Fm-3m Pt(111) on P63/mmc Os(0001) was studied in r2SCAN+rVV10, where its interface separation energy equals 5.48 J/m2, its shortest interatomic distance across the interface equals 2.73 Å and its contact potential difference Φ(Pt) − Φ(Os) equals 0.378 eV.
Within r2SCAN+rVV10, Al(100) on Ba<sub>4</sub>Ta<sub>2</sub>O<sub>9</sub>(10-12), lattice match 2 is found to have a shortest interatomic distance across the interface of 1.78 Å and an interfacial dipole shift of 2.52 eV.
Within r2SCAN+rVV10, Ag(111)/NaF(001) is found to have an interfacial separation of 3.03 Å.
Within r2SCAN+rVV10, P63/mmc MnAs(10-10) on Fm-3m TbTe(100) is found to have an interface separation energy of 1.28 J/m2, a shortest interatomic distance across the interface of 2.72 Å and a contact potential difference Φ(MnAs) − Φ(TbTe) of 1.53 eV.
Within r2SCAN+rVV10, the 2D heterostructure HfSeS/WSeS is found to have a binding energy E<sub>b</sub> of 15.5 meV Å⁻², an interlayer spacing of 3.37 Å and a dipole-induced potential step at the interface of 0.00734 eV.
NaYS<sub>2</sub>(0001) on GaAs(111)B, lattice match 2 was studied in r2SCAN+rVV10, where its interface separation energy equals 0.799 J/m2, its shortest interatomic distance across the interface equals 2.29 Å and its interfacial dipole shift equals -2.71 eV.
Na<sub>2</sub>PtO<sub>2</sub>(011) on hexagonal GaN(10-10) was studied in r2SCAN+rVV10, where its interface separation energy equals 1.63 J/m2, its shortest interatomic distance across the interface equals 2.10 Å and its interfacial dipole shift equals -3.86 eV.
Within r2SCAN+rVV10, KAs(010) on Sb<sub>2</sub>Te<sub>3</sub>(0001) is found to have an interface separation energy of 0.275 J/m2, a shortest interatomic distance across the interface of 3.31 Å and an interfacial dipole shift of -2.02 eV.
NiSb(10-10) on hexagonal MoTe<sub>2</sub>(0001) was studied in r2SCAN+rVV10, where its shortest interatomic distance across the interface equals 3.41 Å and its interfacial dipole shift equals 0.200 eV.
Pa-3 MgTe2(100) on P-421m BaS3(100), fit 2 was studied in r2SCAN+rVV10 with HSE06 band edges, where its ΔE<sub>v</sub> (MgTe<sub>2</sub> relative to BaS<sub>3</sub>) equals 0.878 eV and its ΔE<sub>c</sub> (MgTe<sub>2</sub> relative to BaS<sub>3</sub>) equals 0.168 eV.
Within r2SCAN+rVV10 with HSE06 band edges, Fm-3m Au(111) on R-3m RbLuS2(0001) (remark: this method failed a lab check: a barrier's change between two metals on one substrate) is found to have a barrier height Φ<sub>Bn</sub> of 3.00 eV and a barrier height Φ<sub>Bp</sub> of 0.237 eV.
MnGa(001) on Bi<sub>2</sub>OS<sub>2</sub>(001) was studied in r2SCAN+rVV10 (remark: this method failed a lab check: work of separation), where its interface separation energy equals 2.21 J/m2.